DFT results

When LaNiAl₄Ge₂ (space group R3̄m) is calculated with LDA (remark: doubtful: it includes the strain energy of another functional's geometry), the formation enthalpy is -0.53 eV per atom.

When BaSrAgBi (space group F4̄3m) is calculated with HISS, the V/N is 35.3 Å³/atom.

When PdGeTe (space group F4̄3m) is calculated with PBEsol (remark: doubtful), the dimensionless electron–phonon coupling λ_el-ph is 0.136.

When LuWN₃ (space group P2₁/m) is calculated with WC (remark: doubtful: it includes the strain energy of another functional's geometry), the formation enthalpy is -1.27 eV per atom.

We ran r2SCAN on CaAg₂GeS₄ (space group I222) and found that its lowest ω_opt(Γ) (< 0 if imaginary) is 51.80 cm-1.

We ran PET-OMat-S (machine-learned potential) on La₂MgZnN (space group P4/mmm) and found that its V/N is 22.8 Å³/atom.

We ran PBEsol+D3(BJ) on LiCdTeI (space group R3m) and found that its hole effective mass (harmonic mean over directions) is 0.271 m_0.

We ran PET-OMat-S (machine-learned potential) on BaPtAu₄ (space group Cmmm) and found that its formation enthalpy is -0.50 eV per atom.

We ran HSE06 on KRbLaYTeS₃ (space group Pm) and found that its compression modulus is 36 GPa.

We ran LMBJ on SnPbSi₂O₈ (space group Cmmm) and found that its average electron effective mass is 0.31 m_0.

We ran PBEsol on W₂NbCN₂ (space group Imm2) and found that its lowest ω_opt(Γ) (< 0 if imaginary) is 97.77 cm-1, its dimensionless electron–phonon coupling λ_el-ph is 0.428 and its electronic mean free path ℓ at 300 K is 6.217 nm.

When Ga₄Al₂BP₇ (space group R3m) is calculated with PBEsol, the C13 is 46.74 GPa, the C33 is 196.0 GPa, the C44 is 47.39 GPa, the ν_VRH is 0.258, the Vickers hardness (empirical model) is 7.943 GPa and the polycrystalline P-wave velocity is 6.785 km/s.

We ran r2SCAN-L on B2 RhAl (space group Pm3̄m) (-1% biaxial strain in the (110) plane) and found that its V/N is 13.2 Å³/atom.

When BaCa₃Pd (space group Pm3̄m) is calculated with r2SCAN, the Hill shear modulus is 11.21 GPa, the E_Hill is 29.06 GPa, the C11 is 42.78 GPa, the C12 is 14.24 GPa, the C44 is 9.54 GPa and the ν_VRH is 0.296.

We ran r2SCAN on BeMgGeTe₄ (space group I4̄) and found that its lowest ω_opt(Γ) (< 0 if imaginary) is 58.69 cm-1.

We ran SevenNet-0 (machine-learned potential) on SnGe₄Si (space group Cm) and found that its V/N is 25.0 Å³/atom.

We ran PBEsol on Cs₂SrMgBi₂ (space group P4̄m2) and found that its hole effective mass (harmonic mean over directions) is 0.796 m_0, its Hill shear modulus is 8.55 GPa, its E_Hill is 21.93 GPa, its C11 is 32.24 GPa and its C12 is 10.32 GPa.

When GaCl₂I (space group C2/m) (at 3 GPa) is calculated with LDA (remark: without LO-TO splitting), the highest-frequency Γ mode without LO–TO splitting is 423 cm-1.

We ran PET-OMat-S (machine-learned potential) on MgC₂ (space group P4₂/mnm) (+1% biaxial strain in the (001) plane, other dimensions held) and found that its strain energy per atom is 1.937 meV atom⁻¹ and its average of the two in-plane principal stresses (tension taken as positive) is 2.334 GPa.

We ran r2SCAN on Y₃Ag₂Al (space group P4/mmm) and found that its DOS within ~0.2 eV of E_F is 0.523 states/eV per atom, its isotropically averaged Drude plasma energy is 3.413 eV, its ħω_p,ab is 3.734 eV, its intraband plasma frequency ω_p (E ∥ c) is 2.659 eV, its directionally averaged resistivity–mean free path product is 20.52 10⁻¹⁶ Ω m² and its in-plane ρλ product is 17.91 10⁻¹⁶ Ω m².

When VSn (space group R3̄m) (on the lattice of SiSn) is calculated with LDA+SOC, the net magnetic moment μ is 0.66 μ_B/atom.

When AuGeP₂ (space group I4̄2d) is calculated with PBEsol, the V/N is 20.5 Å³/atom.

We ran r2SCAN on Bi2In2S5O (space group P1) and found that its V/N is 23.4 Å³/atom.

When InAl4Sb5 (space group Cm) is calculated with r2SCAN, the calculated min. direct gap is 1.548 eV.

We ran WC on TiAuGa₂ (space group P4/mmm) and found that its DOS within ~0.4 eV of E_F is 0.484 states/eV per atom.

We ran SCAN0 on MgHfN₂ (space group R3̄m) and found that its calculated band gap is 3.25 eV.

We ran PBEsol on SnPb₂SiO₈ (space group Cmmm) and found that its V/N is 11.9 Å³/atom.

We ran PBEsol on CsK₃Au₂As₂ (space group Pm) and found that its formation enthalpy is -0.47 eV per atom.

We ran PBEsol on MnFe2Al3 (space group Cmmm) and found that its V/N is 12.4 Å³/atom.

When CdSn₂As₂ (space group R3̄m) is calculated with rev-vdW-DF2, the V/N is 24.9 Å³/atom.

When reidite (ZrSiO₄) is calculated with HSE06+BSE, the E_b^exc of the direct-exciton ground state is 0.942 eV, the lowest dipole-allowed exciton energy is 5.145 eV and the 589 nm refractive index with excitonic contributions included is 2.050. When ZrSiO4 (phase not stated) is measured, the refractive index is 1.97 (at 589 nm).

When Mo₂Al₃ (space group P4/m) is calculated with LAK, the DOS within ~0.2 eV of E_F is 0.574 states/eV per atom.